Calculated properties

* NaCaHgSb in F-43m: GGA-PBEsol hole mass (harmonic mean over directions) 0.134 m_e, shear modulus (Hill average) 24.23 GPa, Young's modulus (Hill average) 59.23 GPa, elastic constant C11 71.03 GPa, elastic constant C12 17.79 GPa
* TiVSiC3 in #156, at 3 GPa: PET-OMat-S (machine-learned potential) lowest optical phonon at the zone centre (negative if imaginary) 97.35 cm⁻¹